LDA on r²SCAN+rVV10 geometries predicts that a slab model of the orthorhombic Pca21 ZrO$_2$ (111) surface (free-standing, 6 cation layers) (polar axis ∥ c, per 1×2 cell of 92 Å²: 2 OH⁻ on the positive face, 2 H⁺ on the negative face, 2 La-for-Zr substitutions, 1 O vacancy, with La in the surface cation layer at the positive end of the polarization) (remark: the same calculation in r2SCAN+rVV10 missed its lab check) has a segregation energy from the film's middle (negative if favorable) of -2.009 eV per La. harmonic transition-state theory on optB88-vdW//rev-vdW-DF2 predicts that the reaction Ir(C2H4)2(acac)* → Ir(C2H4)2* + acac* on Ir(211) precovered with 7.7 CO per nm² (1.82 nm² cell, acac: acetylacetonate) (remark: the same calculation in rev-vdW-DF2 missed its lab check on clean surfaces' barriers; the barrier may be too high, as the path starts above the reactants' lowest state; DFT didn't follow the whole path; may be too fast, as any rise to the separated fragments isn't counted) has a log10 of the forward rate constant in s⁻¹ (200 °C) of 7.4, a log10 of the forward rate constant in s⁻¹ (300 °C) of 8.4, a log10 of the forward rate constant in s⁻¹ (400 °C) of 9.1 and a log10 of the reaction probability per collision from the gas (300 °C, if the layer doesn't block it) of -2.4.